| Formula | Symmetry | System | Theory | Remark | Result | measured |
|---|---|---|---|---|---|---|
| Ag2AlF5 | I4mm | - | rev-vdW-DF2 | - | volumetric mass density 4.689 g/cm³; mean nearest-neighbour (NN) spacing 1.923 Å; average distance between Ag and its 4 nearest neighbours 2.390 Å | - |
| rhombohedral NiYO3 | R-3c | - | r2SCAN meta-GGA | - | electronic DOS in a window of about ±0.4 eV centered on the Fermi energy 0.114 states/eV per atom; spin polarisation of the electronic states near the Fermi level 95.39 %; maximum local spin moment 0.963 Bohr magnetons | NiYO3 (phase not stated): ordered moment = 1.4 μB (for Ni, Ni2+ site, expanded octahedra, neutron diffraction) |
| rhombohedral Zn4CdSe4Te | R3m | (11-20) surface, film thickness 6.1 Å | DFT (PBEsol) | - | specific surface energy 0.33 J m-2 | - |
| rhombohedral In3TiZr3Se8 | R-3m | point defect Se_Zr^{×}, supercell size: 30 atoms, reference: pure elements | DFT-LDA | doubtful: it includes the strain energy of another functional's geometry | formation energy 3.26 eV | - |
| Ba3Sr3AgZn2 | P31m | Hg substituting for Zn, 1 in 6 | MS1 | - | electronic DOS in a window of about ±0.4 eV centered on the Fermi energy 1.225 states/eV per atom | - |
| hexagonal GaCrTaC | P-6m2 | point defect Ga_Cr^{×}, 32-atom host supercell | GAM | - | electronic DOS in a window of about ±0.4 eV centered on the Fermi energy 0.467 states/eV per atom; spin polarisation of the electronic states near the Fermi level 28.52 %; maximum local spin moment 2.065 Bohr magnetons | - |
| tetragonal Rh5NbSi | P4/mmm | point defect Au_Rh (11-fold site), substitution level 1/20 | HSE06 hybrid DFT | doubtful: it includes the strain energy of another functional's geometry | energy of substitution 0.80 eV | - |
| tetragonal PtLa4 | I4/m | point defect V_La^{×}, 25-atom supercell, Pt-rich conditions | r2SCAN meta-GGA | - | formation energy 0.30 eV | - |
| tetragonal Sc6C2Bi3 | I4/mmm | (101) surface, film thickness 8.7 Å | r2SCAN meta-GGA | - | specific surface energy 0.98 J m-2 | - |
| tetragonal TaCaGe | P4/nmm | - | DFT (PBEsol) | - | wavenumber of the lowest-lying optical phonon at the Brillouin zone centre (negative if imaginary) 122.5 cm-1 | - |
| TiS | P63/mmc | Br substituting for S, 1 in 18 | vdW-DF3-opt2 | - | electronic DOS in a window of about ±0.4 eV centered on the Fermi energy 0.670 states/eV per atom | - |
| orthorhombic NbKO3 | Amm2 | point defect F_i^{×}, 30-atom host supercell | r2SCAN meta-GGA | - | calculated maximum gap around the Fermi energy 2.060 eV; calculated energy gap between occupied and unoccupied states 2.060 eV | - |
| trigonal CrCdTlCl6 | P312 | - | MACE-MPA-0 (machine-learned potential) | - | wavenumber of the lowest-lying optical phonon at the Brillouin zone centre (negative if imaginary) 14.91 cm-1 | - |
| cubic ZrBa6S8 | Fm-3m | point defect V_S^{×} (6-fold site), 30-atom host supercell | r2SCAN meta-GGA | - | mean outward NN displacement Δr around the defect 0.007 Å; maximum displacement of a host atom from its unrelaxed position 0.014 Å | - |
| Ag3Te | P63/mmc | (0001) surface, 4.7 Å film | HISS | - | calculated energy band gap 0.53 eV | - |
| ZnSiO3 | Ibam | As substituting for Zn, 1 in 8 | PBEsol+U | - | total magnetization of the cell 1 Bohr magnetons; maximum local spin moment 0.374 Bohr magnetons | - |
| monoclinic ordered ZnS0.5Se0.5 | Pm | point defect S_Se^{×} (site 3 of 3), supercell size: 24 atoms, reference: pure elements | MS0 | doubtful: it includes the strain energy of another functional's geometry | formation energy -0.26 eV | - |
| hexagonal PdVS2 | P-6m2 | point defect Vac_V^{×}, supercell size: 36 atoms, reference: pure elements | HSE06 hybrid DFT | doubtful: it includes the strain energy of another functional's geometry | formation energy 4.96 eV | - |
| trigonal Bi3Sn3Cu5Au | P3m1 | point defect Sn_Cu^{×} (site 5 of 5), supercell size: 36 atoms, reference: pure elements | r2SCAN meta-GGA | - | formation energy 0.79 eV | - |
| monoclinic MoZrTi2Te8 | P2/m | two-dimensional crystal, 1L | HISS | not the ground state | magnetization M 0.22 Bohr magnetons per atom | - |
| cubic V7Ge | Pm-3 | point defect Al_Ge, substitution level 1/4 | PET-OMat-S (machine-learned potential) | - | energy of substitution 0.68 eV | - |
| trigonal RhBa2 | P-3m1 | (11-20) surface, film thickness 4.4 Å | DFT (PBEsol) | - | vacuum work function 2.07 eV | - |
| tetragonal Ni4Si | I4/m | (110) surface, film thickness 15.3 Å | r2SCAN meta-GGA | - | electronic DOS in a window of about ±0.2 eV centered on the Fermi energy 1.188 states/eV per atom | - |
| hexagonal GaAlCuTi6 | P-6 | - | HSE06 hybrid DFT | - | bulk modulus K 135 GPa | - |